| crystal | space group | case | method | adsorption energy of CO predicted by a machine-learned interatomic potential on its own optimized structure, with no DFT optimization [eV] |
|---|---|---|---|---|
| ordered Hf0.25Zr0.75 | P6_3/mmc, #194 | (20-21) slab | learned potential, on a structure that it relaxed and DFT didn't | -3.72 |